When a neutral Li interstitial in KB2SbO6 (R-3) (40-atom cell) is calculated with r2SCAN, the total magnetization of the cell is 1 μB and the largest single-site spin moment (m_max) is 0.198 μB.
When Cd6Zn2S2AsSe5 (Pm) (close pair) is calculated with GAM (remark: doubtful), the total magnetization of the cell is 0.222 μB and the largest single-site spin moment (m_max) is 0.040 μB.
We ran MGGAC on a Ta atom occupying a W lattice site (Ta_W) (site 1 of 3) in tungsten diselenide (WSe2) (P-6m2, #187) (1-in-12 replacement) (remark: doubtful) and found that its total magnetization of the cell is 0.129 μB and its largest single-site spin moment (m_max) is 0.037 μB.
We ran HSE06 on a Cl atom occupying a Br lattice site (Cl_Br) in Cs2NpBr6 (Fm-3m, #225) (1-in-24 replacement) (remark: not the ground state) and found that its total magnetization of the cell is 12 μB and its largest single-site spin moment (m_max) is 3.199 μB.
When a neutral Zn vacancy (V_Zn) in antiperovskite Fe3ZnC (35-atom supercell) is calculated with OFR2 (remark: doubtful), the total magnetization of the cell is 34.21 μB.
When an As atom occupying a S lattice site (As_S) (next to 4 Bi) in SrBi2S4 (Cmcm, #63) (doped with 4.17% arsenic) is calculated with r2SCAN, the total magnetization of the cell is 1 μB and the largest single-site spin moment (m_max) is 0.581 μB.
We ran HLE16 on Cu substituting for Pd in Fr2PdBr6 (Fm-3m) (1 in 4) (remark: doubtful) and found that its total magnetization of the cell is 2.996 μB.
When a Se atom occupying an I lattice site (Se_I) (4-fold site) in Rb3Li2I5 (Immm, #71) (1-in-25 replacement) is calculated with PBEsol, the total magnetization of the cell is 1 μB and the largest single-site spin moment (m_max) is 0.419 μB.
When a Pb atom occupying a Nb lattice site (Pb_Nb) in fergusonite yttrium niobate (C2/c, #15) (1-in-4 replacement) is calculated with PBEsol, the total magnetization of the cell is 0.999 μB and the largest single-site spin moment (m_max) is 0.139 μB.
When Pt substituting for Mo in MoO3-II (P21/m) (25% Pt) is calculated with r2SCAN+rVV10, the total magnetization of the cell is 2 μB and the largest single-site spin moment (m_max) is 0.951 μB.
We ran r2SCAN+D3(BJ) on neutral Cd on the Cl site (Cd_Cl) in CsScCdCl6 (P312, #149) (27-atom supercell) and found that its total magnetization of the cell is 1 μB and its largest single-site spin moment (m_max) is 0.183 μB.
We ran rVV10 on a Bi atom occupying a S lattice site (Bi_S) (site 2 of 2) in Ga3Se2S (P3m1, #156) (1-in-6 replacement) (remark: doubtful) and found that its total magnetization of the cell is 0.247 μB and its largest single-site spin moment (m_max) is 0.039 μB.